| Formula | Case | Theory | Remark | Lowest segregation energy E$_{seg}$,min with respect to the most stable solute site in bulk W (negative if bound) [eV] |
|---|---|---|---|---|
| N at the Σ5 (310)[001] symmetric tilt grain boundary in bcc W | 1.26 solute atoms per nm² | RPBE | the same calculation in r2SCAN missed its lab check | -2.27 |